r2SCAN predicts that MgEr/c-BN(110) has a specific interfacial energy of 1.69 J/m². r2SCAN gives Hf5Sn3 on GaN(0001) a specific interfacial energy of -0.03 J/m². r2SCAN gives Ta<sub>2</sub>B/6H-SiC(000-1) a specific interfacial energy of 2.53 J/m². r2SCAN predicts that Y/AlAs(110) has a specific interfacial energy of -2.20 J/m².